Simulation summary

According to DFT (r2SCAN), an extra Al atom in hydrogenated amorphous carbon (a-C:H) with 36% H (mean over cells' lowest sites) (remark: not checked against measurements; the glass is a bond-switching model; an electronic state is unsure; charge or spin leaves the guest in some cells) has a (0/+) level relative to the valence band maximum of 0.51 eV.
According to DD-r2SCAN, Nb_Si in quartz (silicon dioxide) [P3221] (charge-state-specific ground-state geometry) (remark: not checked against measurements) has a lowest principal value of the defect elastic dipole, q = +1, Fermi energy at the valence-band maximum (expansion positive) of -0.8 eV, a second-largest principal value of the elastic dipole tensor P_ij at q = +1 with the Fermi level at the valence band edge (positive sign for expansion) of 3.3 eV and a most positive principal value of the elastic dipole tensor for charge state +1, Fermi level pinned at the VBM (positive for an expansive defect) of 5.6 eV.